Simulation summary

[HISS] YIn6GaN8 [P3m1]: theoretical minimum direct band gap = 1.737 eV
[HSE] Cs2Y2MgCdSe6 [Amm2]: theoretical minimum direct band gap = 3.397 eV
[HSE] CdTa2O6 [Imm2]: theoretical minimum direct band gap = 4.228 eV
[HSE] Rb3AgBr2 [I4/mmm], on the lattice of Cs3AgBr2: theoretical minimum direct band gap = 2.214 eV